| Compound | System | Functional | Remark | Electronic energy of the singlet relative to the triplet [eV] |
|---|---|---|---|---|
| gaseous WSCl⁻ | triplet, anion of: chlorosulfidotungsten | ωB97M-V//ωB97X-D3(BJ) | the singlet is spin-contaminated, so the true gap is probably about twice this; a ground state's spin is unsure | 0.37 |
| gaseous Ti(OEt)2 | name: diethoxotitanium | B2GP-PLYP-D3(BJ)//ωB97X-D3(BJ) | the singlet is spin-contaminated, so the true gap is probably about twice this | 0.38 |